First-principles data

formula & system & method & remark & total electron-impact ionization cross section at 15 eV [Å²] & total electron-impact ionization cross section at 20 eV [Å²] & total electron-impact ionization cross section at 30 eV [Å²] & total electron-impact ionization cross section at 50 eV [Å²] & total electron-impact ionization cross section at 70 eV [Å²] & total electron-impact ionization cross section at 100 eV [Å²] \\
\hline
gaseous CF3Cl & name: chlorotrifluoromethane & binary-encounter-Bethe (BEB) theory on Hartree-Fock orbitals with an ωB97M-V threshold & not checked against measurements & 0.311 & 1.18 & 3.24 & 5.61 & 6.55 & 6.92 \\
gaseous SiF2Cl2 & name: dichlorodifluorosilane & binary-encounter-Bethe (BEB) theory on Hartree-Fock orbitals with an ωB97M-V threshold & not checked against measurements & 0.407 & 2.10 & 5.24 & 8.26 & 9.19 & 9.30 \\
gaseous SiHFCl2 & name: dichlorofluorosilane & binary-encounter-Bethe (BEB) theory on Hartree-Fock orbitals with an ωB97M-V threshold & not checked against measurements & 0.601 & 2.62 & 5.81 & 8.60 & 9.30 & 9.17 \\
gaseous CH3CHF2 & name: 1,1-difluoroethane & binary-encounter-Bethe (BEB) theory on Hartree-Fock orbitals with an ωB97M-V threshold & not checked against measurements & 0.143 & 0.978 & 3.04 & 5.29 & 6.15 & 6.45 \\
gaseous GeHF2Cl & name: chlorodifluorogermane & binary-encounter-Bethe (BEB) theory on Hartree-Fock orbitals with an ωB97M-V threshold & not checked against measurements & 0.317 & 1.58 & 4.07 & 6.47 & 7.25 & 7.39 \\
gaseous HNC & name: hydrogen isocyanide & binary-encounter-Bethe (BEB) theory on Hartree-Fock orbitals with an ωB97M-V threshold & not checked against measurements & 0.274 & 1.10 & 2.25 & 3.31 & 3.61 & 3.59 \\
gaseous (SiF3)2O & name: hexafluorodisiloxane & binary-encounter-Bethe (BEB) theory on Hartree-Fock orbitals with an ωB97M-V threshold & not checked against measurements & 0.0198 & 0.432 & 3.46 & 7.27 & 9.07 & 10.0 \\
gaseous BOBr & name: bromooxoboron & binary-encounter-Bethe (BEB) theory on Hartree-Fock orbitals with an ωB97M-V threshold & not checked against measurements & 0.529 & 1.92 & 3.97 & 5.73 & 6.17 & 6.09 \\
gaseous MeCN & name: acetonitrile & binary-encounter-Bethe (BEB) theory on Hartree-Fock orbitals with an ωB97M-V threshold & not checked against measurements & 0.410 & 1.50 & 3.45 & 5.24 & 5.73 & 5.71 \\
gaseous BrF5 & name: bromine pentafluoride & binary-encounter-Bethe (BEB) theory on Hartree-Fock orbitals with an ωB97M-V threshold & not checked against measurements & 0.0581 & 0.434 & 2.53 & 5.28 & 6.61 & 7.34 \\
gaseous AsF3 & name: arsenic trifluoride & binary-encounter-Bethe (BEB) theory on Hartree-Fock orbitals with an ωB97M-V threshold & not checked against measurements & 0.135 & 0.602 & 2.32 & 4.24 & 5.07 & 5.46 \\
gaseous 2-C5F8 & name: octafluoro-2-pentyne & binary-encounter-Bethe (BEB) theory on Hartree-Fock orbitals with an ωB97M-V threshold & not checked against measurements & 0.410 & 1.37 & 5.16 & 10.2 & 12.5 & 13.7 \\
gaseous OF2 & name: oxygen difluoride & binary-encounter-Bethe (BEB) theory on Hartree-Fock orbitals with an ωB97M-V threshold & not checked against measurements & 0.0600 & 0.295 & 1.26 & 2.53 & 3.15 & 3.50 \\
gaseous BF3(NHMe2) & name: (dimethylamine)trifluoroboron & binary-encounter-Bethe (BEB) theory on Hartree-Fock orbitals with an ωB97M-V threshold & not checked against measurements; its ionization threshold is unsure & 0.180 & 1.59 & 5.22 & 9.15 & 10.6 & 11.2 \\
gaseous InF3 & name: indium trifluoride & binary-encounter-Bethe (BEB) theory on Hartree-Fock orbitals with an ωB97M-V threshold & not checked against measurements & 0.0549 & 0.774 & 2.53 & 4.76 & 5.80 & 6.36 \\
gaseous H2SO4 & name: sulfuric acid & binary-encounter-Bethe (BEB) theory on Hartree-Fock orbitals with an ωB97M-V threshold & not checked against measurements & 0.173 & 1.17 & 3.60 & 6.29 & 7.38 & 7.80 \\
gaseous InF3(NCMe) & name: (acetonitrile)trifluoroindium & binary-encounter-Bethe (BEB) theory on Hartree-Fock orbitals with an ωB97M-V threshold & not checked against measurements; its ionization threshold is unsure & 0.199 & 1.85 & 5.38 & 9.44 & 11.1 & 11.7 \\
gaseous SnF4(OMe2) & name: (dimethyl ether)tetrafluorotin & binary-encounter-Bethe (BEB) theory on Hartree-Fock orbitals with an ωB97M-V threshold & not checked against measurements & 0.192 & 1.64 & 5.77 & 10.2 & 12.0 & 12.7 \\
gaseous ZnF2 & name: zinc difluoride & binary-encounter-Bethe (BEB) theory on Hartree-Fock orbitals with an ωB97M-V threshold & not checked against measurements & 0.0779 & 0.707 & 2.04 & 3.59 & 4.31 & 4.71 \\
gaseous WF5(OEt) & name: ethoxopentafluorotungsten & binary-encounter-Bethe (BEB) theory on Hartree-Fock orbitals with an ωB97M-V threshold & not checked against measurements; Hartree-Fock's electronic state may differ from DFT's & 0.230 & 1.55 & 5.83 & 10.6 & 12.6 & 13.5 \\
gaseous SiF(OH)3 & name: fluorotrihydroxysilane & binary-encounter-Bethe (BEB) theory on Hartree-Fock orbitals with an ωB97M-V threshold & not checked against measurements & 0.165 & 1.26 & 3.86 & 6.59 & 7.68 & 8.08 \\
gaseous NbOCl3 & name: trichlorooxoniobium & binary-encounter-Bethe (BEB) theory on Hartree-Fock orbitals with an ωB97M-V threshold & not checked against measurements; Hartree-Fock's electronic state may differ from DFT's & 0.728 & 3.87 & 8.25 & 12.0 & 13.0 & 12.9 \\
gaseous PbCl4 & name: lead tetrachloride & binary-encounter-Bethe (BEB) theory on Hartree-Fock orbitals with an ωB97M-V threshold & not checked against measurements; too low, as an outer core shell is left out & 1.48 & 5.45 & 10.6 & 14.6 & 15.2 & 14.6 \\
gaseous GeHF3 & name: trifluorogermane & binary-encounter-Bethe (BEB) theory on Hartree-Fock orbitals with an ωB97M-V threshold & not checked against measurements & 0.0354 & 0.509 & 2.28 & 4.25 & 5.09 & 5.49 \\
gaseous [AlF3]2 & name: aluminium trifluoride dimer & binary-encounter-Bethe (BEB) theory on Hartree-Fock orbitals with an ωB97M-V threshold & not checked against measurements; its ionization threshold is unsure & 0.00494 & 0.586 & 3.34 & 6.65 & 8.19 & 9.00 \\
gaseous SiH4 & name: silane & binary-encounter-Bethe (BEB) theory on Hartree-Fock orbitals with an ωB97M-V threshold & not checked against measurements & 0.789 & 2.19 & 4.03 & 5.11 & 5.12 & 4.73 \\
gaseous MoF4Cl2 & name: dichlorotetrafluoromolybdenum & binary-encounter-Bethe (BEB) theory on Hartree-Fock orbitals with an ωB97M-V threshold & not checked against measurements; Hartree-Fock's electronic state may differ from DFT's & 0.620 & 2.44 & 6.39 & 10.4 & 11.9 & 12.4 \\
gaseous CO2 & name: carbon dioxide & binary-encounter-Bethe (BEB) theory on Hartree-Fock orbitals with an ωB97M-V threshold & not checked against measurements & 0.0958 & 0.517 & 1.72 & 3.02 & 3.55 & 3.76 \\
gaseous ClF & name: chlorine monofluoride & binary-encounter-Bethe (BEB) theory on Hartree-Fock orbitals with an ωB97M-V threshold & not checked against measurements & 0.335 & 1.01 & 2.28 & 3.54 & 3.95 & 4.02 \\
gaseous HCOF & name: formyl fluoride & binary-encounter-Bethe (BEB) theory on Hartree-Fock orbitals with an ωB97M-V threshold & not checked against measurements & 0.121 & 0.571 & 1.80 & 3.21 & 3.80 & 4.06 \\
gaseous AsOF2 & name: difluorooxoarsenic & binary-encounter-Bethe (BEB) theory on Hartree-Fock orbitals with an ωB97M-V threshold & not checked against measurements; its ionization threshold is unsure & 0.222 & 0.822 & 2.61 & 4.54 & 5.34 & 5.67 \\
gaseous YF3 & name: yttrium trifluoride & binary-encounter-Bethe (BEB) theory on Hartree-Fock orbitals with an ωB97M-V threshold & not checked against measurements; Hartree-Fock's electronic state may differ from DFT's & 0.107 & 1.06 & 2.96 & 5.07 & 6.06 & 6.56 \\